Crystal; Space group; Functional; Result
SrIr2In2; I4/mmm; PBEsol + spin-orbit coupling; "unscreened plasma frequency 3.9 eV; Fermi-surface rms of the electron group velocity 0.55 ×10⁶ m/s; spin-summed density of states at the Fermi energy 0.42 per eV per atom; EPC constant λ 0.30; transport e-ph coupling strength (λ_tr) 0.29; phonon energy at 50% of the integrated transport EPC strength λ_tr 8.2 meV"
Ta₃B₄; Immm; r²SCAN; "unscreened plasma frequency 6.1 eV; Fermi-surface rms of the electron group velocity 0.78 ×10⁶ m/s; spin-summed density of states at the Fermi energy 0.24 per eV per atom; EPC constant λ 0.37; transport e-ph coupling strength (λ_tr) 0.38; phonon energy at 50% of the integrated transport EPC strength λ_tr 22 meV"
LaMg2Sb2; P-3m1; PBEsol + spin-orbit coupling; "unscreened plasma frequency 3.2 eV; Fermi-surface rms of the electron group velocity 0.51 ×10⁶ m/s; spin-summed density of states at the Fermi energy 0.43 per eV per atom; EPC constant λ 0.34; transport e-ph coupling strength (λ_tr) 0.42; phonon energy at 50% of the integrated transport EPC strength λ_tr 8.9 meV"
BiLa₅Te₄; I4/mmm; PBEsol + spin-orbit coupling; "unscreened plasma frequency 4.1 eV; Fermi-surface rms of the electron group velocity 0.60 ×10⁶ m/s; ω_log 9.7 meV; Allen–Dynes root-mean-square phonon frequency ω_2 11 meV; λ⟨(ħω)²⟩ 40 meV²; λ-weighted median phonon energy 10 meV"
tetragonal Mo5Si3; I4/mcm; r²SCAN; "plasma frequency along the a axis 3.5 eV; c-axis plasma frequency 3.2 eV"
Cu₃Sc₃GeSi₂; P6̄2m; r²SCAN; "plasma frequency along the a axis 1.8 eV; c-axis plasma frequency 2.8 eV"
ordered TiGe₀.₅Si₀.₅; Amm2; r²SCAN; "unscreened plasma frequency 2.6 eV; Fermi-surface rms of the electron group velocity 0.37 ×10⁶ m/s; ω_log 25 meV; Allen–Dynes root-mean-square phonon frequency ω_2 30 meV; λ⟨(ħω)²⟩ 140 meV²; λ-weighted median phonon energy 26 meV"
HP-SnPtLa; -; PBEsol + spin-orbit coupling; "unscreened plasma frequency 2.0 eV; Fermi-surface rms of the electron group velocity 0.37 ×10⁶ m/s; spin-summed density of states at the Fermi energy 0.27 per eV per atom; EPC constant λ 0.17; transport e-ph coupling strength (λ_tr) 0.19; phonon energy at 50% of the integrated transport EPC strength λ_tr 9.8 meV"